Calculated properties

Crystal  Space group  Method  Least direct gap within one spin by G0W0 from r2SCAN [eV]  Splitting of the conduction edge between the spins by G0W0 from r2SCAN [eV]  Band gap by G0W0 from r2SCAN [eV]  Splitting of the valence edge between the spins by G0W0 from r2SCAN [eV]
γ-FeO(OH)  Cmc2_1, #36  G0W0 from r²SCAN  2.77  0.00  2.77  0.00
rhodochrosite (MnCO3)  R-3c, #167  G0W0 from r²SCAN  6.44  0.00  6.34  0.00